Computed values

With SevenNet-l3i5 (machine-learned potential), we obtain for Sc3Ni2Cd (P4/mmm) a bulk modulus B0 of 85 GPa.